- Ti6Co4CuAg (space group I4/mmm, no. 139): optPBE-vdW formation energy -0.25 eV per atom
- La3YBi4 (space group Cmmm, no. 65): GGA-PBEsol formation energy -1.03 eV per atom
- VMoSe4 (space group P-6m2, no. 187): HSE (remark: doubtful: it includes the strain energy of another functional's geometry) formation energy -0.81 eV per atom
- Ta4Zr2C3 (space group P3m1, no. 156): r²SCAN+SOC formation energy -0.69 eV per atom
- CaZn5Te6 (space group P3m1): WC (remark: doubtful: it includes the strain energy of another functional's geometry) formation energy -0.52 eV per atom
- Ti2ZnAl3 (space group Cmmm, no. 65): MS-B86bl (remark: doubtful: it includes the strain energy of another functional's geometry) formation energy -0.41 eV per atom
- TiCuAl2 (space group P4/mmm, no. 123): RPA@r²SCAN formation energy -0.38 eV per atom
- PdSi2 (space group Fm-3m, no. 225): LAK formation energy 0.07 eV per atom